r2SCAN+rVV10 run on glassy As2Se3, reaction As-As + HCl → As-Cl + H-As of one molecule with one As-As bond, one bond chosen as typical (2.48 Å), attacked As coordinated by 2 Se and 1 As, leaving As by 2 Se and 1 As, angles to the bond 97°, 102° (remark: this method missed its lab check on reaction energies; a learned potential made the glass; the attacked bond doesn't fully break) finished: Gibbs energy of reaction Δ_rG (25 °C, all partial pressures 1 bar) = 0.84 eV, Gibbs energy of reaction Δ_rG (400 °C, all partial pressures 1 bar) = 1.41 eV, Gibbs energy of reaction Δ_rG (900 °C, all partial pressures 1 bar) = 2.13 eV
r2SCAN+rVV10 run on glassy Ga2O3, reaction Ga-O + HF → Ga-F + H-O of one molecule with one Ga-O bond, attack at the Ga of one GaO6 unit, 2.01 Å bond taken as typical, leaving O shared by 3 Ga at 107° and 131° to this bond (remark: this method missed its lab check on reaction energies; a learned potential made the glass; other bonds change too; the search is unsure in glasses with a metal; the molecule falls apart with no barrier; the attacked bond doesn't fully break) finished: Gibbs energy of reaction Δ_rG (25 °C, all partial pressures 1 bar) = 0.09 eV, Gibbs energy of reaction Δ_rG (400 °C, all partial pressures 1 bar) = 0.68 eV, Gibbs energy of reaction Δ_rG (900 °C, all partial pressures 1 bar) = 1.44 eV